Computed values

Formula & Space group & System & Theory & Result \\
\hline
BaGaGeH & P3m1 & (11-20) surface, 4.3 Å film & HSE06 & separation of the film's two opposite outermost atomic planes 4.454 angstrom; shortest interatomic distance d$_{min}$ 1.652 angstrom \\
Au8CuSn2 & C2/m & - & PBEsol & volume per atom 18.2 Å3/atom \\
Mg$_{2}$BN$_{2}$Br & - & (010) thin film, around 10 angstroms thick, outermost boron swapped out for aluminum & HISS & ionization energy 6.08 eV \\
PbCd$_{2}$STe$_{2}$ & P3m1, No. 156 & (11$\bar{2}$0) facet, 11.7 Å thick & TASK & conduction band minimum below the vacuum level 2.62 eV \\